First-principles data

Compound & Space group & Method & Magnetization M [μB/atom] \\
\hline
As$_2$BaMn$_2$O$_{10}$ & Fddd & r²SCAN & 0.4 \\